DFT results

Within r2SCAN+rVV10, a-Si0.95B0.05O0.067N1.272 (remark: a learned potential made the glass; this method failed its lab check; its conductivities tend to be low) is found to have an AF thermal conductivity at 300 K of 1.45 W m-1 K-1 and a 300 K thermal diffusivity of 0.707 mm²/s.

a-(HfO2)0.6(TiO2)0.4 was studied in r2SCAN+rVV10 (remark: a learned potential made the glass; this method failed its lab check; its conductivities tend to be low), where its AF thermal conductivity at 300 K equals 0.886 W m-1 K-1 and its 300 K thermal diffusivity equals 0.343 mm²/s.

a-(SnO2)0.72(SiO2)0.28 was studied in r2SCAN+rVV10 (remark: a learned potential made the glass; this method failed its lab check; its conductivities tend to be low), where its AF thermal conductivity at 300 K equals 0.619 W m-1 K-1 and its 300 K thermal diffusivity equals 0.284 mm²/s.

amorphous Si67N33 at 2.327 g/cm³ was studied in r2SCAN+rVV10 (remark: a learned potential made the glass; this method failed its lab check; its conductivities tend to be low), where its AF thermal conductivity at 300 K equals 0.822 W m-1 K-1 and its 300 K thermal diffusivity equals 0.483 mm²/s.

a-Al0.51Mg0.29Y0.2O1.143N0.141 was studied in r2SCAN+rVV10 (remark: a learned potential made the glass; this method failed its lab check; its conductivities tend to be low), where its AF thermal conductivity at 300 K equals 1.16 W m-1 K-1 and its 300 K thermal diffusivity equals 0.482 mm²/s.

a-(ZnO)0.77(SnO2)0.23 was studied in r2SCAN+rVV10 (remark: a learned potential made the glass; this method failed its lab check; its conductivities tend to be low), where its AF thermal conductivity at 300 K equals 0.790 W m-1 K-1 and its 300 K thermal diffusivity equals 0.296 mm²/s.

a-Si41H38N21 (2.170 g/cc) was studied in r2SCAN+rVV10 (remark: a learned potential made the glass; this method failed its lab check; its conductivities tend to be low), where its AF thermal conductivity at 300 K equals 0.639 W m-1 K-1 and its 300 K thermal diffusivity equals 0.339 mm²/s.

a-(HfO2)0.827(BaO)0.126(Al2O3)0.047 was studied in r2SCAN+rVV10 (remark: a learned potential made the glass; this method failed its lab check; its conductivities tend to be low), where its AF thermal conductivity at 300 K equals 0.728 W m-1 K-1 and its 300 K thermal diffusivity equals 0.309 mm²/s.

a-Hf0.5Ba0.24Si0.18Zr0.08O1.237N0.349 was studied in r2SCAN+rVV10 (remark: a learned potential made the glass; this method failed its lab check; its conductivities tend to be low), where its AF thermal conductivity at 300 K equals 0.571 W m-1 K-1 and its 300 K thermal diffusivity equals 0.273 mm²/s.

Within r2SCAN+rVV10, amorphous Ga24Sb9Se67 (remark: a learned potential made the glass; this method failed its lab check; its conductivities tend to be low) is found to have an AF thermal conductivity at 300 K of 0.169 W m-1 K-1 and a 300 K thermal diffusivity of 0.120 mm²/s.

a-(SnO2)0.851(In2O3)0.064(SiO2)0.085 was studied in r2SCAN+rVV10 (remark: a learned potential made the glass; this method failed its lab check; its conductivities tend to be low), where its AF thermal conductivity at 300 K equals 0.764 W m-1 K-1 and its 300 K thermal diffusivity equals 0.318 mm²/s.

Within r2SCAN+rVV10, a-C43Si31H26 (1.889 g/cc) (remark: a learned potential made the glass; this method failed its lab check; its conductivities tend to be low) is found to have an AF thermal conductivity at 300 K of 0.718 W m-1 K-1 and a 300 K thermal diffusivity of 0.444 mm²/s.

amorphous La62Si23Hf9Al6 oxide was studied in r2SCAN+rVV10 (remark: a learned potential made the glass; this method failed its lab check; its conductivities tend to be low), where its AF thermal conductivity at 300 K equals 0.669 W m-1 K-1 and its 300 K thermal diffusivity equals 0.320 mm²/s.

Within r2SCAN+rVV10, amorphous Ta63Si24La13 oxide (remark: a learned potential made the glass; this method failed its lab check; its conductivities tend to be low) is found to have an AF thermal conductivity at 300 K of 0.632 W m-1 K-1 and a 300 K thermal diffusivity of 0.298 mm²/s.

Within r2SCAN+rVV10, amorphous Sn63Zn26In11 oxide (remark: a learned potential made the glass; this method failed its lab check; its conductivities tend to be low) is found to have an AF thermal conductivity at 300 K of 0.815 W m-1 K-1 and a 300 K thermal diffusivity of 0.322 mm²/s.

Within r2SCAN+rVV10, a-ZrNbHfOx (Zr:Nb:Hf = 62:24:14) (remark: a learned potential made the glass; this method failed its lab check; its conductivities tend to be low) is found to have an AF thermal conductivity at 300 K of 0.953 W m-1 K-1 and a 300 K thermal diffusivity of 0.383 mm²/s.

Within r2SCAN+rVV10, amorphous Sb38Ge25Te37 (remark: a learned potential made the glass; this method failed its lab check; its conductivities tend to be low) is found to have an AF thermal conductivity at 300 K of 0.158 W m-1 K-1 and a 300 K thermal diffusivity of 0.125 mm²/s.

Within r2SCAN+rVV10, amorphous Si58Mg42 oxynitride with 26% N (remark: a learned potential made the glass; this method failed its lab check; its conductivities tend to be low) is found to have an AF thermal conductivity at 300 K of 1.11 W m-1 K-1 and a 300 K thermal diffusivity of 0.505 mm²/s.

Within r2SCAN+rVV10, a-Zr0.61Hf0.39O0.8N0.8 (remark: a learned potential made the glass; this method failed its lab check; its conductivities tend to be low) is found to have an AF thermal conductivity at 300 K of 0.877 W m-1 K-1 and a 300 K thermal diffusivity of 0.366 mm²/s.

Within r2SCAN+rVV10, a-(ZrO2)0.857(Al2O3)0.086(Ta2O5)0.057 (remark: a learned potential made the glass; this method failed its lab check; its conductivities tend to be low) is found to have an AF thermal conductivity at 300 K of 1.00 W m-1 K-1 and a 300 K thermal diffusivity of 0.403 mm²/s.

Within r2SCAN+rVV10, a-Si24As30Te26Se20 (remark: a learned potential made the glass; this method failed its lab check; its conductivities tend to be low) is found to have an AF thermal conductivity at 300 K of 0.130 W m-1 K-1 and a 300 K thermal diffusivity of 0.105 mm²/s.

a-(HfO2)0.5(TiO2)0.33(WO3)0.17 was studied in r2SCAN+rVV10 (remark: a learned potential made the glass; this method failed its lab check; its conductivities tend to be low), where its AF thermal conductivity at 300 K equals 0.736 W m-1 K-1 and its 300 K thermal diffusivity equals 0.308 mm²/s.

Within r2SCAN+rVV10, amorphous Ge29Sb19Se29Te23 (remark: a learned potential made the glass; this method failed its lab check; its conductivities tend to be low) is found to have an AF thermal conductivity at 300 K of 0.158 W m-1 K-1 and a 300 K thermal diffusivity of 0.120 mm²/s.

amorphous C89Si11 at 3.115 g/cm³ was studied in r2SCAN+rVV10 (remark: a learned potential made the glass; this method failed its lab check; its conductivities tend to be low), where its AF thermal conductivity at 300 K equals 1.67 W m-1 K-1 and its 300 K thermal diffusivity equals 0.788 mm²/s.